Calculated properties

- a Ga vacancy near the interface of amorphous SiO2 on amorphous InGaZnO4 (model 2), 2.4 Å into the amorphous InGaZnO4 from interface 1: HISS (remark: one site in one model; a metastable level in HSE06; the defect moves or rebonds away from this site; includes a wider rearrangement of the stack; the same calculation in HSE06 missed its lab check) transition level above valence band of amorphous InGaZnO4 (+1/0) 2.45 eV, transition level above valence band of amorphous InGaZnO4 (0/-1) 2.23 eV, transition level above valence band of amorphous InGaZnO4 (-2/-3) 1.86 eV